First-principles data

1. Mo(110) (clean surface), surface Mo atom (bonded to H and 10 Mo, and to C and Ru of the adsorbate; 0.1 Å above the adsorbate-free surface's top heavy atom) beside intact adsorbed (2,4-dimethylpentadienyl)(ethylcyclopentadienyl)ruthenium, adsorbed at an areal density of 0.89/nm²: r2SCAN+rVV10 (remark: partly dissociated, with a bond stretched by over 18%) molybdenum–hydrogen bond length 2.07 Å, length of the shortest molybdenum–molybdenum bond 2.67 Å, largest bonded Mo–Mo distance 3.18 Å, Mo–C bond length to the adsorbate 2.41 Å, Mo–Ru bond length to the adsorbate 2.99 Å